Simulation summary

Compound & Space group & Case & Method & Remark & Result \\
\hline
TaPt8 & I4/mmm & (001) surface, 7.8 Å film & r2SCAN+SOC & doubtful: it includes the strain energy of another functional's geometry & surface formation energy 2.36 J/m2 \\
BaCaZnP2 & Cmc21 & (100) surface, 8.3 Å film & HSE06 & - & calculated Eg^dir 1.470 eV \\
tetragonal LaZr8 & I4/mmm & - & LDA & - & electronic density of states near the Fermi level (within about 0.2 eV) 1.534 states/eV per atom \\
orthorhombic V3GaN & Cmcm & - & r2SCAN & - & electronic density of states near the Fermi level (within about 0.4 eV) 0.722 states/eV per atom \\